Computed values

| Crystal | Symmetry | Functional | Average volume per atom [Å³ per atom] |
|---|---|---|---|
| LaPaSe2 | No. 166 | r2SCAN | 26.3 |